Task: estimate the r²SCAN+U+rVV10 result for a (1 0 0)-oriented Cu4Se4O15 surface (Pm, No. 6).
Answer: surface formation energy 0.4 J m⁻²

Q: What does r²SCAN give for a (10-10)-oriented CuPdSb2 surface (P-3m1, No. 164)?
A: The surface formation energy is 0.6 J m⁻².

Q: What does r²SCAN+rVV10 give for a (0 0 1)-oriented Sr2C3 surface (C2/m, No. 12)?
A: The surface formation energy is 0.8 J m⁻².

Q: What does r²SCAN give for a (0 2 3)-oriented PtCuKS3 surface (Cmcm, No. 63) (remark: perhaps lowered by a distortion)?
A: The surface formation energy is 0.4 J m⁻².

Task: estimate the r²SCAN result for the (111) surface of Sr2Ta2O7 (Fd-3m) (remark: may be polar).
Answer: surface formation energy 2.0 J m⁻²

Task: estimate the r²SCAN result for a (0 0 1)-oriented AgPd20IrGe8Te6 surface (Cm, No. 8).
Answer: surface formation energy 0.3 J m⁻²

Q: What does r²SCAN give for a (10-13)-oriented Zn2CuHoO4 surface (P-3m1, No. 164)?
A: The surface formation energy is 1.2 J m⁻².

Q: What does r²SCAN give for a (0 0 1)-oriented Ru4BaCsAs4 surface (P4/mmm, No. 123)?
A: The surface formation energy is 0.3 J m⁻².